Simulation summary

crystal, space group, case, functional, remark, result
CuZr2N, #166, -, PET-OMat-S (machine-learned potential), -, lowest optical phonon at the zone centre (negative if imaginary) 116.3 cm⁻¹
Sc2SbSe, P4/mmm, -, r2SCAN, -, elastic constant C13 24.49 GPa; elastic constant C33 183.1 GPa; elastic constant C44 34.37 GPa; Poisson's ratio (Hill average) 0.244; longitudinal speed of sound in a polycrystal 5.170 km/s; transverse speed of sound in a polycrystal 3.007 km/s
Sb3AsO2S4, Cm, -, MACE-MPA-0+D3(BJ) (machine-learned potential), -, highest zone-centre vibration of the computed cell 542.3 cm⁻¹
SnGe2Si2, #44, -, PBEsol, without LO-TO splitting, top optical phonon 442 cm⁻¹
LiVCoAl, #216, -, PBEsol, -, energy of formation -0.28 eV per atom
RbMgRhCl6, #149, -, r2SCAN, -, volume 28.3 Å³ per atom
Hf2ZrCN2, #107, -, PET-OMat-S (machine-learned potential), -, bulk modulus 241 GPa
double perovskite Ba2ScNbO6, -, -, r2SCAN, -, lowest optical phonon at the zone centre (negative if imaginary) 109.5 cm⁻¹; mean lattice thermal conductivity at 300 K 7.121 W/(m K); mean lattice thermal conductivity at 300 K with a single isotope of each element 7.140 W/(m K)
HfSnO4, #119, +0.8% (110) biaxial strain, HSE06, -, theoretical band gap 4.86 eV
CdHg5S2Te4, P3m1, -, PBEsol, -, bulk modulus 45 GPa
YNiB2, Amm2, +1.5% uniaxial strain along [100], HSE06, -, "density of states within about 0.2 eV of the Fermi level 0.338 states/eV per atom; mean Fermi velocity 4.068 10⁵ m/s; energy relative to the unstrained cell 1.755 meV/atom; uniaxial stress, positive in tension 2.658 GPa"
ScRhPt2, P4/mmm, -1% uniaxial strain along [100], HSE06, -, lowest optical phonon at the zone centre (negative if imaginary) 121.1 cm⁻¹